Q: What does DFT-r2SCAN give for EuRh4SbAs2 (space group P4/mmm)?
A: The ρ is 9.48 g/cm³, the cohesive energy of the solid is 4.76 eV atom⁻¹ and the total density of states (TDOS) at E_F is 0.48 per eV per atom.

Q: What does DFT-PBE give for Pt2ZrGa (space group P63/mmc)?
A: The volume is 18 Å³/atom.

Q: What does r²SCAN+U give for CsCoO2 (space group Cc, No. 9)?
A: The magnetization M is 0.0 μB per atom.

Q: What does DFT-r2SCAN give for NaPdSn (space group I-42m)?
A: The magnetization M is 0.0 μB per atom.

Q: What does DFT-r2SCAN give for CaU2TeO10 (space group P1, No. 1)?
A: The computed direct band gap is 1.95 eV.

Task: estimate the r²SCAN+rVV10 result for TlMn3O6 (space group C2/m, No. 12).
Answer: incompressibility 96 GPa

Task: estimate the DFT-r2SCAN result for LaCd4Bi4 (space group C2/m, No. 12).
Answer: formation energy -0.2 eV atom⁻¹

Task: estimate the G0W0 with spin-orbit coupling result for LuMg2NbN4 (space group C2/c, No. 15).
Answer: computed band gap 2.0 eV

Q: What does DFT-PBE give for Sc3SnO (space group Pm-3m, No. 221)?
A: The ρ is 5.07 g/cm³, the cohesive energy of the solid is 5.24 eV atom⁻¹ and the total density of states (TDOS) at E_F is 1.09 per eV per atom.

Task: estimate the G0W0@r²SCAN result for KNdSiS4 (space group P21) (remark: 4f levels left out).
Answer: offset of the lowest direct bandgap above the fundamental bandgap in one-shot GW before excitonic corrections 0.07 eV

In the lab, TeO2 (tetragonal, P41212) shows a bulk modulus of 43.22 GPa (298 K, isothermal, Hill average from single-crystal constants, ultrasonic pulse).
Q: What does r²SCAN+rVV10 give for TeO2 (space group P21/c, No. 14)?
A: The incompressibility is 39 GPa.

Task: estimate the DFT-r2SCAN result for Rb2Mo3Se7 (space group P321).
Answer: magnetization M 0.0 μB per atom

Q: What does DFT-r2SCAN give for Ba2Pd4Ag3In3 (space group Pmm2, No. 25)?
A: The incompressibility is 72 GPa.

Q: What does DFT-HSE06 give for Ba2ZnBi2 (space group Ibam, No. 72)?
A: The computed band gap is 0.6 eV.

Q: What does DFT-PBE give for Cs2PoO3 (space group P-3)?
A: The computed band gap is 3.3 eV.

Task: estimate the DFT-HSE06 result for VBr3 (space group P-1, No. 2).
Answer: magnetization M 0.5 μB per atom

Q: What does the learned potential PET-MAD, at its own relaxed structure and not DFT's give for LiCu3Se3 (space group Pmmn)?
A: The equilibrium volume predicted by a machine-learned interatomic potential is 19.86 Å³/atom, the E_f (MLIP energies, MLIP-relaxed geometries) is -0.418 eV atom⁻¹ and the ML-potential decomposition energy (negative if stable, all structures relaxed with the same potential) is 45 meV per atom.

Task: estimate the DFT-r2SCAN result for HoNiIn (space group P-62m) (remark: 4f moments left out).
Answer: magnetization M 0.0 μB per atom

Task: estimate the DFT-r2SCAN result for Ir2CoSi (space group Pnma, No. 62).
Answer: volume 13 Å³/atom

Task: estimate the r²SCAN+rVV10 result for LaYbAs (space group I4/mmm, No. 139).
Answer: computed band gap 0.0 eV

Task: estimate the r²SCAN+rVV10 result for Ag3AuO2 (space group C2/m).
Answer: magnetization M 0.0 μB per atom

Task: estimate the r²SCAN+U+rVV10 result for Mo2OBr4 (space group C2/m, No. 12).
Answer: volume 25 Å³/atom

Task: estimate the r²SCANh result for Hf2AsON (space group P3m1, No. 156).
Answer: computed direct band gap 1.61 eV and ρ 10.55 g/cm³

Task: estimate the DFT-PBE result for VRh2Al2 (space group P4mm, No. 99).
Answer: magnetization M 0.0 μB per atom